Calculated properties

α-GaN, (P$_\text{N}$–Ca$_\text{Ga}$) defect complex, net charge +1 e / r²SCAN (remark: such values missed their lab check) / initial-state N 1s BE shift vs. pristine bulk (one atom, 2.9 Å from defect center): -0.59 eV / initial-state N 1s core-level binding-energy shift relative to the perfect crystal (single atom 3.0 Å from the defect center, lower value of the 2 inequivalent sites at that distance): -0.64 eV / initial-state N 1s core-level binding energy shift relative to the pristine crystal for an atom 3.0 Å from the defect center (higher value of 2 inequivalent site types at that distance): 1.63 eV / initial-state N 1s core-level binding-energy shift relative to the perfect crystal (single atom 3.1 Å from the defect center, lower value of the 2 inequivalent sites at that distance): -0.73 eV / initial-state N 1s core-level binding energy shift relative to the pristine crystal for an atom 3.1 Å from the defect center (higher value of 2 inequivalent site types at that distance): 0.62 eV / initial-state N 1s core-level binding-energy shift relative to the perfect crystal, averaged over 2 atoms 3.6 Å from the defect center: 0.27 eV